Simulation summary

Li₂BaSrH₆ (P4/mmm); HSE06; calculated min. direct gap: 2.98 eV; density ρ: 3.45 g/cm³; signed distance to the hull of all other phases (positive above): 4 meV per atom